Computed values

Co (cobalt) [P6<sub>3</sub>/mmc], cleavage along a (0001) plane doped with Si at Co sites, 1 Si per 4 primitive in-plane unit cells (planar density 4.78 × 10¹⁴ cm⁻²), electrically neutral cell, fracture plane between layers initially 1.98 Å apart; r2SCAN on rescaled PBEsol geometries (remark: the same calculation in PBEsol missed its lab check); E<sub>seg</sub> per Si atom (bulk → relaxed cleavage surface, negative values weaken cohesion): -0.58 eV; relative change in relaxed work of separation with respect to the pure crystal: -10.1 %
Ru (ruthenium metal) [P6<sub>3</sub>/mmc], cleavage along a (0001) plane doped with Si at Ru sites, 1 Si per 4 primitive in-plane unit cells (planar density 3.95 × 10¹⁴ cm⁻²), electrically neutral cell, fracture plane between layers initially 2.13 Å apart; PBEsol on rescaled r2SCAN geometries (remark: the same calculation in r2SCAN missed its lab check; may be of another magnetic state); E<sub>seg</sub> per Si atom (bulk → relaxed cleavage surface, negative values weaken cohesion): -1.03 eV; relative change in relaxed work of separation with respect to the pure crystal: -10.7 %